First-principles data

formula & symmetry & system & theory & remark & result \\
\hline
rhombohedral CdZn$_{3}$TeSe$_{3}$ & R3m, rhombohedral & - & PBEsol & - & hole mass (harmonic mean over directions) 0.202 m_e; energy of mixing from Zn3CdTe4 and Zn3CdSe4 in the P-43m structure 15.20 meV/atom \\
Sr2Pt3O8 & R-3m & - & PBE & - & hole mass (harmonic mean over directions) 2.208 m_e \\
monoclinic ZnCdMg$_{2}$S$_{2}$O$_{2}$ & Pm, monoclinic & - & WC & doubtful & hole mass (harmonic mean over directions) 0.578 m_e \\
monoclinic Bi$_{2}$Sb$_{4}$Se$_{6}$Te$_{3}$ & C2/m, monoclinic & ultrathin sheet, 1-layer & PBE+D3(BJ) & - & hole mass (harmonic mean over directions) 1.010 m_e \\
3R-MoS$_{2}$ & R3m, rhombohedral & ultrathin sheet, thickness of 3 layers & LDA (VWN) & - & hole mass (harmonic mean over directions) 0.751 m_e \\
monoclinic SnMg$_{2}$GeN$_{4}$ & Pc, monoclinic & - & GLLB-SC & - & hole mass (harmonic mean over directions) 0.665 m_e \\
orthorhombic Zr$_{2}$HfN$_{4}$ & Imma, orthorhombic & - & PBEsol & doubtful & hole mass (harmonic mean over directions) 0.614 m_e \\
trigonal Ga$_{2}$AlIn$_{3}$N$_{6}$ & P31m, trigonal & - & rSCAN & - & hole mass (harmonic mean over directions) 0.358 m_e \\
triclinic Mg$_{4}$SiGe$_{3}$N$_{8}$ & P1, triclinic & - & PBEsol & doubtful & hole mass (harmonic mean over directions) 1.746 m_e \\
monoclinic Sn$_{3}$Si$_{2}$GeO$_{12}$ & P2, monoclinic & - & PBEsol & doubtful & hole mass (harmonic mean over directions) 4.553 m_e \\
monoclinic InBr$_{3}$ & C2/m, monoclinic & ultrathin sheet, thickness of 2 layers & LAK & doubtful & hole mass (harmonic mean over directions) 2.388 m_e \\
ZnCd2F2Br4 & I4/mmm & - & LDA & doubtful & hole mass (harmonic mean over directions) 0.538 m_e \\
K2MgZnF6 & Fm-3m & - & PBE & doubtful & hole mass (harmonic mean over directions) 4.589 m_e \\
rhombohedral AgCu$_{3}$O$_{2}$ & R$\bar{3}$m, rhombohedral & - & LDA & - & hole mass (harmonic mean over directions) 0.419 m_e; shear modulus (Hill average) 12.78 GPa; Young's modulus (Hill average) 36.84 GPa; highest zone-centre vibration of the computed cell 648.9 cm⁻¹; Poisson's ratio (Hill average) 0.441; longitudinal speed of sound in a polycrystal 4.160 km/s \\
AlB3N2P2 & P21/m & - & GFN1-xTB (tight binding) & - & hole mass (harmonic mean over directions) 1.192 m_e; highest zone-centre vibration of the computed cell 1133 cm⁻¹ \\
Sn4S7Se & Cm & sheet, 2 layers & PBE+D3(BJ) & - & hole mass (harmonic mean over directions) 0.426 m_e \\